Computed values

According to DFT-LDA, hexagonal BaSrSn2S6 [P-6m2] (remark: doubtful: it includes the strain energy of another functional's geometry) has an E_f of -1.1 eV atom⁻¹.
Measurements on unstrained GaN (hexagonal, P63mc) find a refractive index of 2.4. Measurements on unstrained GaN (wurtzite, P63mc) find an electronic permittivity of 5.35 (high-frequency). According to DFT (PBEsol), wurtzite GaN [P63mc] (+1% biaxial strain in the (0001) plane) has a lowest optical phonon frequency at Γ (imaginary shown as negative) of 139.5 cm⁻¹, an orientationally averaged electronic relative permittivity εr,∞ of 5.931 and a n_avg (long-wavelength limit, mean over directions) of 2.435.
At the DFT-LDA level, Rb2Au2I5Cl [Cm] (-1% biaxial strain in the (100) plane) shows an atomic volume of 34 Å³/atom.
According to optB86b-vdW, tetragonal ThTc2Si2 [I4/mmm] (-0.8% (001) biaxial strain) has an atomic volume of 18 Å³/atom.